Computed values

According to r²SCAN, the (010) surface of Mn3As2 [C2/m] (ending in Mn3As2 over Mn3As2) has a mean in-plane tensile surface stress of 0.3 N/m.

At the r2SCAN+rVV10 level, C10H12Co2N2O10(010) [#14] (outermost layer a half-occupied layer of H, subsurface a half-occupied layer of CN, a half-occupied layer of CH, a half-occupied layer of CH, H, a half-occupied layer of CN, H, C, O, O, a half-occupied layer of H and C) shows a mean in-plane tensile surface stress of 0.1 N/m.

According to r2SCAN+rVV10, Cd2HgS3(100) [#36] (outermost layer CdS, subsurface HgS) has a mean in-plane tensile surface stress of 0.3 N/m.

At the r²SCAN level, the (010) surface of Sc3P [Pnma] (ending in Sc over ScP) shows a mean in-plane tensile surface stress of 1.4 N/m.